Calculated properties

Formula  System  Method  Remark  Energy required to remove 2 F as free atoms, with E$_F$ at the VBM of amorphous InGaZnO$_4$ [eV]  Binding energy of 2 F relative to free atoms (positive = bound), with the Fermi level at midgap of amorphous InGaZnO$_4$ [eV]  Total detachment energy of 2 F to free atoms, Fermi level at the conduction band edge of amorphous InGaZnO$_4$ [eV]
O vacancy with 2 added F near the a-SiO$_2$/a-InGaZnO$_4$ interface (model 2)  depth in a-InGaZnO$_4$ = 2.3 Å, relative to interface 1  HISS  one site in one model; the defect moves or rebonds away from this site; an unsure charge correction; a lower structure may be missing; not checked against measurements  2.23  5.78  9.34